Computed values

| crystal | case | functional | remark | result |
|---|---|---|---|---|
| clean (110) surface of RuAl | surface Ru atom (bonded to 6 Al and 4 Ru, and to 2 C and Co of the adsorbate; 0.2 Å above the adsorbate-free surface's top heavy atom) beside intact adsorbed Co(CO)3(NO), coverage 1.00 × 10¹⁴ cm⁻² | PBEsol ΔSCF on r2SCAN+rVV10 geometries | its lab check passed, but had no case like this; its calibration, in a metal, may not carry over; at best metastable, as a reacted form is lower | Ru 3d5/2 core-level binding energy relative to EF (calibrated against one experimental peak) 279.28 eV |
| bare Ru(0001) | surface Ru atom (bonded to 9 Ru, and to C of the adsorbate; 0.1 Å above the adsorbate-free surface's top heavy atom) beside the adsorbed product of the step Cu(acac)2 → Cu(acac)* + acac*, coverage 0.99 per nm² | RPBE ΔSCF on r2SCAN+rVV10 geometries | its lab check passed, but had no case like this; the product may have lower forms | Ru 3d5/2 core-level binding energy relative to EF (calibrated against one experimental peak) 279.74 eV; Ru 3d5/2 relative binding energy (substrate line set to zero) -0.25 eV |